Simulation summary

When a defect pair of barium incorporated on the hafnium sublattice and silicon incorporated on the hafnium sublattice in monoclinic hafnia (energetically preferred configuration in each charge state) is calculated with DD-r2SCAN (remark: not checked against measurements), the relaxation volume (charge -2, Fermi level at the valence band top) is 12.7 Å³, the relaxation volume (charge -2, Fermi level at the conduction band bottom) is 10.2 Å³, the slope of the formation energy with tensile biaxial strain in the (001) plane (charge -2, Fermi level at the valence band top) is -198 meV/% and the slope of the formation energy with tensile strain under uniaxial stress along [100] (charge -2, Fermi level at the valence band top) is -172 meV/%.
We ran r2SCAN with half a core hole on an O atom (neighbours Zn at 1.99 Å (which has 4 O), Zn at 2.00 Å (4 O), Zn at 2.07 Å (4 O), In at 2.33 Å (6 O), In at 2.34 Å (6 O)) in amorphous In-Zn oxide (In:Zn = 1:5) (defect-free, quenched sample 5, 1 eV broadening, energy scale calibrated to ZnO's measured peak) (remark: not checked against measurements; a learned potential made the glass) and found that its peak cross-section of the O K-edge absorption (1st of 2 peaks) is 0.95 Mb and its peak cross-section of the O K-edge absorption (2nd of 2 peaks) is 1.38 Mb.
When the second intermediate in the aqueous cleavage of the Si-C bond of SiF3-CH2OH (a cluster model of a low-k film, as made or after a plasma) by HF2⁻ (3 further explicit waters, etchant at 1 mol/L, associative path; at this point: adduct) is calculated with ωB97M-V/SMD//B3LYP-D4, the Si-C Wiberg bond order (bond to the leaving group) is 0.66, the intrinsic atomic orbital charge on the central Si is 1.90 e and the intrinsic atomic orbital charge on the leaving C is -0.48 e.
When gaseous CH2I2 (name: diiodomethane) is calculated with ωB97M-V//ωB97X-D3(BJ), the I 5p share of the extra electron's orbital in the fragmented anion is 99 % and the root-mean-square radius of the extra electron's orbital in the fragmented anion is 1.6 Å.